formula; space group; system; theory; remark; result
Sn2PaK3S6; C2/m, monoclinic; protactinium-on-tin antisite defect; r2SCAN+rVV10 with HSE06 band edges; further charges may be stable; "number of unpaired electrons per defect of charge +3 0.00; number of unpaired electrons per defect of charge +2 1; number of unpaired electrons per defect of charge 0 3"
lithium metaborate; I-42d, tetragonal; lithium vacancy; r2SCAN with HSE06 band edges; -; "number of unpaired electrons per defect of charge +2 1; number of unpaired electrons per defect of charge +1 0.00; number of unpaired electrons per defect of charge 0 1; number of unpaired electrons per defect of charge -1 0.00"
beta-PtO2; Pnnm; O vacancy; r2SCAN with HSE06 band edges; further charges may be stable; "number of unpaired electrons per defect of charge 0 0.00; number of unpaired electrons per defect of charge -1 1"
ZrZnBi2O6; R3, rhombohedral; zirconium vacancy; r2SCAN with HSE06 band edges; further charges may be stable; "number of unpaired electrons per defect of charge +1 1; number of unpaired electrons per defect of charge 0 2; number of unpaired electrons per defect of charge -4 0.00"